Simulation summary

Sc6Ge2PS3 (C2/m), neutral S-on-Ge antisite, 36-atom cell / r²SCAN+SOC / density of electronic states g(E) within roughly 0.4 eV on either side of the Fermi level: 0.290 states/eV per atom
MnPdCo6 (P-6m2, hexagonal) / r2SCAN meta-GGA / density of electronic states g(E) within roughly 0.4 eV on either side of the Fermi level: 0.809 states/eV per atom / spin polarization ratio near the Fermi energy: -66.62 % / largest local spin magnetic moment μ_spin: 3.565 μ_B
NbW3S3Se5 (P3m1, trigonal), N-on-S substitution (site 1 of 3), 1 in 9 / HSE06+D3(BJ) / density of electronic states g(E) within roughly 0.4 eV on either side of the Fermi level: 0.235 states/eV per atom
Ni2Au3CuSn6 (P-31m, trigonal), Ag-on-Au substitution (next to 2 Ni and 6 Sn), 1 in 9 / DFT (PBEsol) / density of electronic states g(E) within roughly 0.4 eV on either side of the Fermi level: 0.406 states/eV per atom
Zr2TiNi9 (P4/mmm), neutral Zr vacancy, 48-atom cell / r2SCAN meta-GGA (remark: doubtful: the average over energy may be far from the value at the Fermi level itself, and can even change the other way) / density of electronic states g(E) within roughly 0.4 eV on either side of the Fermi level: 0.617 states/eV per atom
Ta2IrGa3 (P63/mmc), Zr substituting for Ta, 1 in 12 / r2SCAN meta-GGA / density of electronic states g(E) within roughly 0.4 eV on either side of the Fermi level: 0.490 states/eV per atom
Pd4NiAl5 (P4/mmm, tetragonal), Fe-on-Al substitution (site 1 of 3), 1 in 20 / r2SCAN meta-GGA / density of electronic states g(E) within roughly 0.4 eV on either side of the Fermi level: 0.373 states/eV per atom / spin polarization ratio near the Fermi energy: -10.03 % / total spin moment ms of the cell: 3.58 μ_B / largest local spin magnetic moment μ_spin: 3.335 μ_B
HfTaTi2Se8 (Cm) / optB88-vdW / density of electronic states g(E) within roughly 0.4 eV on either side of the Fermi level: 0.409 states/eV per atom
Sn2CGe (Pmc21, orthorhombic) / MS2 / density of electronic states g(E) within roughly 0.4 eV on either side of the Fermi level: 0.101 states/eV per atom
YAuAl (Pnma, orthorhombic) / DFT-LDA / density of electronic states g(E) within roughly 0.4 eV on either side of the Fermi level: 0.560 states/eV per atom
PdNiGa (P4/nmm), Fe substituting for Pd, 1 in 8 / DFT (PBEsol) / density of electronic states g(E) within roughly 0.4 eV on either side of the Fermi level: 0.668 states/eV per atom / spin polarization ratio near the Fermi energy: -18.74 % / total spin moment ms of the cell: 3.562 μ_B / largest local spin magnetic moment μ_spin: 2.697 μ_B
HfNb2WN4 (P-6m2, hexagonal) / LAK / density of electronic states g(E) within roughly 0.4 eV on either side of the Fermi level: 0.347 states/eV per atom